Calculated properties

Within r²SCAN, (10-10) cleavage of TaN (P-6m2) (WC-type, cleaved between atomic layers 1.70 Å apart to give N- and Ta-terminated surfaces) is found to have a density of broken bonds of 23.6 per nm² and a longitudinal elastic stiffness along the plane's normal of 677 GPa. (010) cleavage of HfSi2 (Cmcm) (C49 structure, axes c < a < b, cut between atomic planes 1.55 Å apart, with Si outermost on both sides) was studied in r²SCAN, where its density of broken bonds equals 45.1 per nm² and its longitudinal elastic stiffness along the plane's normal equals 194 GPa. Within r²SCAN, (110) cleavage of C (Fd-3m) (cut across the 1.26 Å interlayer gap) is found to have a density of broken bonds of 22.3 per nm² and a longitudinal elastic stiffness along the plane's normal of 1209 GPa. Within r²SCAN, (01-12) cleavage of Al2O3 (R-3c) (corundum phase, O termination on both faces, interlayer spacing 1.35 Å at the cleavage plane) is found to have a density of broken bonds of 16.4 per nm² and a longitudinal elastic stiffness along the plane's normal of 447 GPa. Cleavage on the (311) plane of TiC (Fm-3m) (cut between atomic planes 0.65 Å apart, with C outermost on one side and Ti on the other) was studied in r²SCAN, where its density of broken bonds equals 32.2 per nm² and its longitudinal elastic stiffness along the plane's normal equals 523 GPa. Within r²SCAN, (-111) cleavage of Ga2O3 (C2/m) (beta gallium oxide type, a longest, b shortest, beta = 104 deg, two oxygen-terminated faces formed by separating atomic layers originally 0.30 Å apart) is found to have a density of broken bonds of 15.2 per nm² and a longitudinal elastic stiffness along the plane's normal of 291 GPa.